α-cristobalite SiO2(101) with 4.9 single silanols per nm², band of the Si-O stretch of OH bonded to Si (mixed with the bend of OH bonded to Si; motion of the slab's own bonds; the higher in wavenumber of 2 such; one mode per cell) at the reacting site before the step O-SiMe3* + SiH(NMe2)3 → O-SiH(NMe2)2* + SiMe3(NMe2) (earlier: SiMe3(NMe2) binds at O-H and loses NMe2 as HNMe2), 1.6 nm² cell
functional: GGA-PBEsol
average interatomic distance in the bonds that stretch: 1.643 Å